formula; space group; functional; cell volume per atom [Å³/atom]
Hf8S; P-62m; r2SCAN; 20.8
CdZnSi2AsP3; P1; r2SCAN; 20.7
Ti4N3Cl2; P-3m1; vdW-DF3-opt2; 12.3
Pd3BH; R3c; r2SCAN; 11.3